{"formula": "zircon-type HfSiO4", "case": "substitutional vanadium on the Hf site, charge -2, spin 3/2, about C2v symmetry, nucleus: Si with 4 O at 1.61 to 1.63 Å, 2.73 Å from the atom with the most spin", "xc": "PBEsol on HSE06 geometries", "remark": "the isotropic part lacks core polarization", "Si-29 contact hyperfine constant [MHz]": -1.77, "axial spin-dipolar term b of the ²⁹Si A-tensor (A∥ = a_iso + 2b) [MHz]": -0.70}
{"formula": "diamond cubic Si", "sg": "Fd-3m", "case": "complex formed by a substitutional Sb dopant and a substitutional S dopant, charge 0, spin 1/2, about C3v symmetry, nucleus: Si with 4 Si at 2.36 to 2.37 Å, 5.87 Å from the atom with the most spin, mean of 6 alike", "xc": "r2SCAN on HSE06 geometries", "remark": "the cell is far too small for this state; the isotropic part lacks core polarization", "Si-29 contact hyperfine constant [MHz]": -19.5, "axial spin-dipolar term b of the ²⁹Si A-tensor (A∥ = a_iso + 2b) [MHz]": -0.49}
{"formula": "β-Si3N4", "sg": "P63/m", "case": "Ge on Si's site next to Si on N's site, charge +2, spin 1/2, on the N site with 3 Si at a mean 1.74 Å, about Cs symmetry, nucleus: Si with 3 N at 1.72 to 1.75 Å, 2.5 Å from the atom with the most spin, mean of 2 alike", "xc": "HSE06", "remark": "the isotropic part lacks core polarization", "Si-29 contact hyperfine constant [MHz]": -214, "axial spin-dipolar term b of the ²⁹Si A-tensor (A∥ = a_iso + 2b) [MHz]": -21.1}
{"formula": "zinc blende SiC", "case": "complex formed by interstitial H and antisite C on the Si sublattice, 3C polytype, charge 0, spin 1/2, about C3v symmetry, nucleus: Si with 4 C at 1.88 to 1.90 Å, 2.63 Å from the atom with the most spin, mean of 3 alike", "xc": "PBEsol on HSE06 geometries", "remark": "the isotropic part lacks core polarization", "Si-29 contact hyperfine constant [MHz]": -29.6, "axial spin-dipolar term b of the ²⁹Si A-tensor (A∥ = a_iso + 2b) [MHz]": -2.04}
{"formula": "zinc blende SiGe", "case": "substitutional Au on the Si site, an ordered alloy, charge +1, spin 1, about C1 symmetry, nucleus: Si with 4 Ge at 2.38 to 2.41 Å, 3.96 Å from the atom with the most spin, mean of 2 alike", "xc": "HSE06", "remark": "the ground state is unsure; the isotropic part lacks core polarization", "Si-29 contact hyperfine constant [MHz]": -4.82, "axial spin-dipolar term b of the ²⁹Si A-tensor (A∥ = a_iso + 2b) [MHz]": -2.20}
{"formula": "wurtzite AlN", "case": "complex formed by substitutional Si on the Al site and substitutional Hf on the Al site, charge +1, spin 1/2, about C1 symmetry, nucleus: Si with 4 N at 1.73 to 1.78 Å, part of the defect, 3.25 Å from the atom with the most spin", "xc": "PBEsol on HSE06 geometries", "remark": "sensitive to the k-mesh; the isotropic part lacks core polarization", "Si-29 contact hyperfine constant [MHz]": -92.3, "axial spin-dipolar term b of the ²⁹Si A-tensor (A∥ = a_iso + 2b) [MHz]": -2.42}
{"formula": "α-quartz SiO2", "sg": "P3221", "case": "B on Si's site next to Zr on Si's site, charge 0, spin 1/2, about C1 symmetry, nucleus: Si with 4 O at 1.60 to 1.64 Å, 3.01 Å from the atom with the most spin", "xc": "r2SCAN on HSE06 geometries", "remark": "the isotropic part lacks core polarization", "Si-29 contact hyperfine constant [MHz]": 13.5, "axial spin-dipolar term b of the ²⁹Si A-tensor (A∥ = a_iso + 2b) [MHz]": -0.65}
{"formula": "α-Al2O3", "sg": "R-3c", "case": "complex formed by substitutional Zr on the Al site and substitutional Si on the Al site, charge +1, spin 1/2, about C1 symmetry, nucleus: Si with 6 O at 1.69 to 1.91 Å, part of the defect, 3.31 Å from the atom with the most spin", "xc": "r2SCAN on HSE06 geometries", "remark": "this charge is never the stable one; the isotropic part lacks core polarization", "Si-29 contact hyperfine constant [MHz]": -83.5, "axial spin-dipolar term b of the ²⁹Si A-tensor (A∥ = a_iso + 2b) [MHz]": -1.90}
{"formula": "sinoite (Si2N2O)", "case": "complex formed by substitutional B on the Si site and substitutional Al on the Si site, charge 0, spin 1, about C1 symmetry, nucleus: Si with 1 O at 1.62 Å and 3 N at 1.70 to 1.77 Å, 1.77 Å from the atom with the most spin", "xc": "DD-PBE0 on HSE06 geometries", "remark": "the isotropic part lacks core polarization", "Si-29 contact hyperfine constant [MHz]": 15.3, "axial spin-dipolar term b of the ²⁹Si A-tensor (A∥ = a_iso + 2b) [MHz]": 0.11}